| Compound | Case | Method | Remark | Result |
|---|---|---|---|---|
| the aqueous cleavage of the Si-O bond of SiF3-OSiH3 (a cluster model of SiO2) by H3PO4 | 3 further explicit waters, etchant at 1 mol/L, associative path | LC-ωPBE-D3(BJ)/SMD//B3LYP-D4 | this method missed its lab check | ΔG for forming the first intermediate, an adduct, from the separate reactants at 25 °C 7.9 kJ mol⁻¹ |
| cleavage of the Ge–O bond of the germanium silicate cluster model GeF3-OSi(OH)3 by HF2⁻ in water | microsolvated by 3 extra waters, 1 mol/L etchant, associative route | r2SCAN-D4/SMD//B3LYP-D4 | this method missed its lab check | ΔG for forming the first intermediate, an adduct, from the separate reactants at 25 °C -73.8 kJ mol⁻¹; ΔG(separated reactants → transition state 2) for forming the Ge–O bond at 25 °C -59.3 kJ mol⁻¹; ΔG(IM2) relative to isolated reactants (adduct, T = 25 °C) -93.8 kJ mol⁻¹; free energy of the third transition state (3 hydrogen transfers) relative to the isolated reactants at 25 °C -86.1 kJ mol⁻¹; Gibbs free energy of the third intermediate (adduct) relative to the separated reactants at 25 °C -86.0 kJ mol⁻¹; relative Gibbs energy of TS4 (Ge-O bond breaking, 25 °C, separated reactants set to zero) -53.8 kJ mol⁻¹ |
| Si–O bond cleavage in SiF3-OSiH3 (a cluster model of SiO2) by F⁻ in aqueous solution | microsolvated by 2 extra waters, 1 mol/L etchant, associative route | ωB97M-V/C-PCM//B3LYP-D4 | this method missed its lab check | ΔG for forming the first intermediate, an adduct, from the separate reactants at 25 °C -48.4 kJ mol⁻¹; ΔG(separated reactants → transition state 2) for forming the Si–O bond at 25 °C -31.9 kJ mol⁻¹; ΔG(IM2) relative to isolated reactants (adduct, T = 25 °C) -38.4 kJ mol⁻¹; free energy of the third transition state (2 hydrogen transfers) relative to the isolated reactants at 25 °C 0.2 kJ mol⁻¹; Gibbs free energy of the third intermediate (adduct) relative to the separated reactants at 25 °C -20.1 kJ mol⁻¹; relative Gibbs energy of TS4 (Si-O bond breaking, 25 °C, separated reactants set to zero) -20.0 kJ mol⁻¹ |